Simulation summary

When Mn$_5$Ir (Cmmm) is calculated with r2SCAN meta-GGA, the (ρλ)_max (worst transport axis) is 39.6 ×10⁻¹⁶ Ω m² and the charge-current spin polarization P$_j$ is 0.0 %. When ZrNiP$_2$ (Pnma) is calculated with r2SCAN meta-GGA, the (ρλ)_max (worst transport axis) is 24.8 ×10⁻¹⁶ Ω m².